First-principles data

Calculations on trigonal SrSiTeO6 (P312) with r²SCAN yield a hole mass (in the ab plane) of 8.9 m_e and a hole mass (along c) of 6.8 m_e.

With r²SCAN, we obtain for monoclinic BiCuO2 (C2/m) a hole mass (at 13° from the normal to the bc plane) of 1.7 m_e, a hole mass (along b) of 3.0 m_e and a hole mass (at 13° from c) of 11 m_e.

With r²SCAN, we obtain for rhombohedral Na4CrIr3S8 (R-3m) a hole mass (in the ab plane) of 1.7 m_e and a hole mass (along c) of 1.4 m_e.

Calculations on tetragonal BaNd2MnS5 (I4/mcm) with r²SCAN yield a hole mass (in the ab plane) of 3.4 m_e and a hole mass (along c) of 1.7 m_e.

Calculations on BaPdF5 (P-1) with r²SCAN yield a hole mass (at 4° from [101]) of 1.4 m_e, a hole mass (at 23° from a) of 11 m_e and a hole mass (at 7° from the normal to the ac plane) of 45 m_e.

Calculations on triclinic W4PCl11 (P1) with r²SCAN+U+rVV10 yield a hole mass (at 2° from [1−10]) of 3.7 m_e and a hole mass (at 6° from c) of 13 m_e.

Calculations on triclinic Mn4(PO4)3 (P-1) with r²SCAN+U yield a hole mass (at 2° from b) of 12 m_e and a hole mass (at 10° from [10−1]) of 16 m_e.

Calculations on orthorhombic Na3NpO4(OH)2 (Fdd2) with r²SCAN yield a hole mass (along b) of 5.2 m_e, a hole mass (along a) of 12 m_e and a hole mass (along c) of 41 m_e.

Calculations on C26H16N4O4 (P-1) with r²SCAN+rVV10 yield a hole mass (at 26° from [11−1]) of 4.9 m_e, a hole mass (at 26° from b) of 6.3 m_e and a hole mass (at 19° from [1−11]) of 7.9 m_e.

With r²SCAN, we obtain for trirutile Bi2MgO6 a hole mass (in the ab plane) of 1.6 m_e and a hole mass (along c) of 2.1 m_e.

Calculations on TlCrO4 (Pnma) with r²SCAN yield a hole mass (along a) of 2.6 m_e, a hole mass (along c) of 4.8 m_e and a hole mass (along b) of 15 m_e.

Calculations on monoclinic Fe10O11F9 (Pm) with r²SCAN+U yield a hole mass (along [101]) of 1.1 m_e, a hole mass (along b) of 14 m_e and a hole mass (along [10−1]) of 16 m_e.

With r²SCAN+rVV10, we obtain for AuInSe2 (C2) a hole mass (at 8° from the normal to the bc plane) of 0.84 m_e, a hole mass (at 8° from c) of 1.6 m_e and a hole mass (along b) of 4.6 m_e.

Calculations on hexagonal LuZn3P3 (P63/mmc) with r²SCAN yield a hole mass (in the ab plane) of 0.35 m_e and a hole mass (along c) of 0.78 m_e.

Calculations on tetragonal Na2CaV4O12 (P4/nbm) with r²SCAN yield a hole mass (in the ab plane) of 13 m_e and a hole mass (along c) of 1.9 m_e.

Calculations on triclinic Mn9Te8 (P1) with r²SCAN+rVV10 yield a hole mass (at 2° from c) of 0.17 m_e, a hole mass (at 18° from [1−10]) of 2.8 m_e and a hole mass (at 25° from the normal to the bc plane) of 4.2 m_e.

With r²SCAN+U+rVV10, we obtain for alpha-MoCl2 a hole mass (along a) of 5.5 m_e, a hole mass (along c) of 8.1 m_e and a hole mass (along b) of 14 m_e.

Calculations on orthorhombic EuAlH5 (P212121) with r²SCAN yield a hole mass (along b) of 3.5 m_e, a hole mass (along a) of 5.5 m_e and a hole mass (along c) of 5.9 m_e.

Calculations on C20H14F4I2N4O2 (P-1) with r²SCAN+rVV10 yield a hole mass (along a) of 1.9 m_e, a hole mass (at 12° from the normal to the ab plane) of 5.4 m_e and a hole mass (at 13° from b) of 23 m_e.

With r²SCAN+rVV10, we obtain for trigonal SrMg2Br6 (P-31m) a hole mass (in the ab plane) of 15 m_e and a hole mass (along c) of 1.2 m_e.

Calculations on monoclinic Ba(BrO3)2·H2O (C2/c) with r²SCAN yield a hole mass (along a) of 2.3 m_e and a hole mass (along b) of 8.3 m_e.

Calculations on triclinic Tl2PbVCl6 (P-1) with r²SCAN+U+rVV10 yield a hole mass (at 8° from b) of 4.5 m_e and a hole mass (at 14° from the normal to the bc plane) of 21 m_e.

Calculations on orthorhombic PtSO4 (I222) with r²SCAN+rVV10 yield a hole mass (along a) of 2.0 m_e and a hole mass (along c) of 10 m_e.

With r²SCAN+rVV10, we obtain for rhombohedral Tl2BaBe2F8 (R-3m) a hole mass (in the ab plane) of 3.2 m_e and a hole mass (along c) of 11 m_e.